* H-covered Si(001)-2×1 with rebonded SB steps, reaction SiCl2(g) + H* → SiHCl2* (insertion in a surface bond) at a surface Si atom that is rebonded to a step, 4.73 nm² cell: HSE06-D3(BJ)//r2SCAN+rVV10 (remark: not checked against measurements) adsorption energy before reaction (negative if bound) -1.00 eV, E_rxn (product vs. separated reactants) -2.21 eV
* H-terminated Si₀.₅Ge₀.₅(100)-(2×1) surface with one H per dimer atom, etch step (*Ge)GeF3 + HF(g) → *GeH + GeF4(g) (HF breaking the last Ge-Ge back bond; once the site has reacted with 2 HF), A = 1.22 nm² per surface cell: r2SCAN+rVV10 (remark: not checked against measurements; one random arrangement of the alloy) adsorption energy before reaction (negative if bound) -0.44 eV, overall reaction energy, separated reactants to separated products 0.39 eV, energy change from the separated reactants to the products as adsorbed, desorption not included 0.04 eV, desorption energy of the volatile product 0.35 eV
* a-SiO₂ with 4.1 surface OH sites per nm², etch step (*O)SiCl3 + HF(g) → *OH + SiCl3F(g) (HF breaking the last Si-O back bond; once the site has reacted with 2 HCl), 1.45 nm² slab cell, reaction at the Si with starting bonds of 1.61 Å to O and 2.01, 2.03 and 2.04 Å to Cl, of which the 1.61 Å one is cleaved: HSE06-D3(BJ)//r2SCAN+rVV10 with a ωB97M-V cluster correction (remark: not checked against measurements; one patch of a glass that a learned potential made; one site of one small amorphous model; the surface is metastable, as it has a lower form) reactant adsorption energy (negative if bound) -0.61 eV, overall reaction energy (isolated reactants to isolated products) -0.02 eV, energy of reaction from infinitely separated reactants to surface-bound products prior to desorption -0.37 eV